Calculated properties

r2SCAN meta-GGA predicts that CsRbBa2Hf2Ta2O12 (Amm2) has a proportion of the equilibrium particle surface occupied by the dominant facet type of 81 %.

r2SCAN meta-GGA predicts that Hf2Zr5InC6Bi (P3m1) has a proportion of the equilibrium particle surface occupied by the dominant facet type of 94 %, a flatness of the minimum-surface-energy crystal shape of 29.70, a particle elongation (Gibbs–Wulff construction) of 1 and an equilibrium crystal shape (ECS) sphericity Ψ of 0.23.

r2SCAN meta-GGA predicts that TlCaReO5 (Cmcm) has a proportion of the equilibrium particle surface occupied by the dominant facet type of 76 %, a flatness of the minimum-surface-energy crystal shape of 7.07, a particle elongation (Gibbs–Wulff construction) of 1.05 and an E$_{form}$ (5 nm NP) of -2.061 eV/atom.

r2SCAN meta-GGA predicts that trigonal TlSi$_{15}$As (P3m1) has a proportion of the equilibrium particle surface occupied by the dominant facet type of 91 %, a flatness of the minimum-surface-energy crystal shape of 18.69 and a particle elongation (Gibbs–Wulff construction) of 1.

r2SCAN+rVV10 predicts that trigonal Ti$_{6}$NaB$_{10}$Sb$_{2}$ (P$\bar{3}$m1) has a proportion of the equilibrium particle surface occupied by the dominant facet type of 76 % and a particle elongation (Gibbs–Wulff construction) of 1.

r2SCAN meta-GGA predicts that monoclinic Al$_{5}$LiO$_{2}$N$_{4}$ (P2/m) has a proportion of the equilibrium particle surface occupied by the dominant facet type of 66 % and an equilibrium crystal shape (ECS) sphericity Ψ of 0.67.

r2SCAN+U predicts that spinel Ni$_{2}$GeO$_{4}$ (face: (1 1 1)) has a proportion of the equilibrium particle surface occupied by the dominant facet type of 42 %, a flatness of the minimum-surface-energy crystal shape of 1 and a particle elongation (Gibbs–Wulff construction) of 1.

r2SCAN meta-GGA gives triclinic Nb$_{2}$Li$_{5}$NaSi$_{8}$O$_{24}$ (P1) a proportion of the equilibrium particle surface occupied by the dominant facet type of 86 %.

r2SCAN meta-GGA predicts that orthorhombic VKB$_{2}$O$_{6}$ (Cmc2$_{1}$) has a proportion of the equilibrium particle surface occupied by the dominant facet type of 81 %.

r2SCAN+rVV10 predicts that tetragonal Al$_{9}$Ir$_{9}$Ba$_{2}$ (P4/nmm) has a proportion of the equilibrium particle surface occupied by the dominant facet type of 75 % and a particle elongation (Gibbs–Wulff construction) of 1.

r2SCAN meta-GGA predicts that trigonal Hf$_{2}$ScBi$_{6}$Rb$_{7}$O$_{18}$ (P$\bar{3}$1m) has a proportion of the equilibrium particle surface occupied by the dominant facet type of 60 %, a particle elongation (Gibbs–Wulff construction) of 1 and an E$_{form}$ (5 nm NP) of -1.926 eV/atom.

r2SCAN+rVV10 gives rhombohedral Mg$_{3}$S$_{8}$ (R$\bar{3}$) (remark: with most of the surface rearranged) a proportion of the equilibrium particle surface occupied by the dominant facet type of 52 % and a flatness of the minimum-surface-energy crystal shape of 1.